| Crystal | Symmetry | System | Theory | Remark | Result |
|---|---|---|---|---|---|
| In₂GeS | I4̄2d | temp. 600 K | r²SCAN+rVV10 | - | lattice thermal conductivity 3.5 W/(m K); isotopically pure lattice thermal conductivity 3.5 W/(m K); lattice thermal conductivity in 100 nm grains 2.2 W/(m K); lattice thermal diffusivity 2.3 mm²/s; isochoric heat capacity 1.49 MJ/(m³ K); heat capacity weighted anharmonic linewidth percent of frequency 2.4 |
| FeS2O6 | P-1 | - | r²SCAN+U | - | mean phonon frequency (Fe) 192 cm-1; mean phonon frequency (S) 569 cm-1; mean phonon frequency (O) 491 cm-1 |
| HfTiS6 | Pm | holes | r²SCAN with spin–orbit coupling | The undoped crystal's own electrons and holes change the coefficient by 10 μV/K or more up to 10¹⁹ per cm³ at 900 K, and the second set's often at heavier doping and lower temperature too. Those values hang on the gap, and on giving electrons and holes the same relaxation time. r2SCAN usually makes a gap too narrow. HSE06 gives these bands a gap of 1.46 eV | Seebeck coefficient at 900 K (doping 1e+18 per cm³) 233 μV/K; Seebeck coefficient at 900 K (doping 1e+19 per cm³) 505 μV/K; Seebeck coefficient at 900 K (doping 1e+20 per cm³) 335 μV/K; Seebeck coefficient at 900 K (doping 1e+21 per cm³) 157 μV/K |
| aluminum chromium fluoride (AlCrF₆) | R3̄ | - | r²SCAN+U | - | nearest neighbours (Al–F) 1.81 Å; nearest neighbours (Cr–F) 1.91 Å |
| Li₂CaGeO₄ (lithium calcium germanate) | I4̄2m | - | r2SCAN | - | highest polar longitudinal frequency 819 cm-1 |
| TiSrTeO₆ | P312 | - | r2SCAN | - | strongest infrared line 433 cm-1; strongest infrared line's intensity 2140 km/mol; total infrared intensity 7796 km/mol; highest polar longitudinal frequency 736 cm-1 |
| GeAs₄Se₈ | F4̄3m | - | r²SCAN with spin–orbit coupling | The undoped crystal's own electrons and holes change the coefficient by 10 μV/K or more up to 10¹⁸ per cm³ at 600 K and up to 10¹⁹ at 900 K, and the second set's often at heavier doping and lower temperature too. Those values, of which some even have their sign reversed, hang on the gap, and on giving electrons and holes the same relaxation time. r2SCAN usually makes a gap too narrow. HSE06 gives these bands a gap of 0.85 eV | undoped carriers of each sign (300 K) 7.4e+14 per cm³; undoped carriers of each sign (600 K) 4.5e+17 per cm³; undoped carriers of each sign (900 K) 5.3e+18 per cm³ |
| Al₂CS | I4̄2d | - | r2SCAN | - | formation energy -0.72 eV per atom |